compound  space group  method  result
OF$_{2}$  I4$_{1}$/amd, tetragonal  HSE06+D3(BJ)  calculated smallest direct gap 6.314 eV
In$_{3}$PSb$_{2}$  Pmm2, orthorhombic  DFT-r2SCAN  volume 32 Å³ per atom